First-principles data

Compound & Space group & Method & Formation energy from the elements [eV/atom] \\
\hline
tetragonal Al$_4$AsSb$_3$ & P$\bar{4}$m2 & PET-MAD-S 1.6 (machine-learned potential) & -0.33 \\